When Nb1 S1 Se3 W1 in Cm is calculated with PET-MAD-S 1.6 (machine-learned potential) (remark: doubtful: it includes the strain energy of another functional's geometry), the formation energy per atom is -0.9 eV per atom.
We ran HSE06@PBE on Au substituting for Be in BeBr2 in P3121 (1 in 9) and found that its theoretical maximum gap around the Fermi energy is 3.546 eV, its theoretical occupied-unoccupied gap is 0.923 eV, its total spin magnetic moment of the cell is 1 μB and its maximum site-projected spin moment is 0.310 μB.